DFT results

According to rev-vdW-DF2, adsorbed NH on Al-terminated NiAl(100) has a d_min(N–Al), adsorbate N to surface Al of 1.92 Å and a length of the N–H bond in the adsorbed state of 1.03 Å.
At the r²SCAN+rVV10 level, NH2 on hydroxyl-covered α-Al2O3 (1-102) with μ1-OH and bridging OH densities of 4.1 and 4.1 nm⁻², respectively (adsorbed as the whole molecule, 0.82 per square nanometre) shows a d_min(N_ads-Al_surf) of 1.95 Å, a N-H(ads)···O hydrogen bond length (shortest, H···O) of 2.10 Å and a largest change in N-H bond length on adsorption of -0.012 Å.
According to rev-vdW-DF2, CH3CH(CH3)NH2 adsorbed on Al/Cu-terminated θ-CuAl2(101) has a d_min(N–Al), adsorbate N to surface Al of 2.06 Å, a carbon–carbon bond length in the adsorbate of 1.52 Å and a length of the C–N bond in the adsorbed state of 1.50 Å.
According to rev-vdW-DF2, Me-amd adsorbed on Al/Cu-terminated η2-CuAl(001) (axes b < c < a) (Me-amd: N,N'-dimethylacetamidinate) has a d_min(N–Al), adsorbate N to surface Al of 1.95 Å, a longest C-N bond length in the adsorbate of 1.47 Å and a carbon–carbon bond length in the adsorbate of 1.51 Å.